Calculated properties

[r2SCAN] monoclinic Y₄N₂SeS₂ (C2/m), calculated at 600 K: κ_L along a = 2.7 W m-1 K-1, lattice thermal conductivity along the b axis = 5.0 W m-1 K-1, κ_lat (c axis) = 3.0 W m-1 K-1
[r2SCAN] feldspar-type SrGa₂Si₂O₈, calculated at 300 K: κ_L along a = 1.2 W m-1 K-1, lattice thermal conductivity along the b axis = 1.0 W m-1 K-1, κ_lat (c axis) = 1.0 W m-1 K-1